Sn on S's site in 2H-MoS2 (space group P63/mmc) was studied in r2SCAN+rVV10 with HSE06 band edges (remark: such peaks were too low in GaN), where its emission peak if radiative (electron capture at charge 0) equals 0.66 eV.

Within r2SCAN+rVV10 with HSE06 band edges, a bismuth-for-boron substitution (BiB) in h-boron nitride (remark: such peaks were too low in GaN) is found to have an emission peak if radiative (hole capture at charge -2) of 4.00 eV.

Copper on a lattice site (CuC) in cubic diamond (carbon) was studied in r2SCAN with HSE06 band edges (remark: such peaks were too low in GaN; this method missed its lab check on levels), where its emission peak if radiative (hole capture at charge -1) equals 2.69 eV.

A lanthanum-for-silicon substitution (LaSi) in 4H-silicon carbide (at the 2a Wyckoff position with 4 C nearest neighbours, average distance 1.88 Å) was studied in r2SCAN with HSE06 band edges (remark: such peaks were too low in GaN; this method missed its lab check on levels), where its emission peak if radiative (electron capture at charge 0) equals 1.42 eV.